First-principles data

CoAl2SO8 in Cmmm
functional: HSE12s
calculated energy band gap: 1.7 eV

Ti-Nb-Mn compound Ti3NbMn4 in Fmmm
functional: GGA-PBEsol
average volume per atom: 13 A^3/atom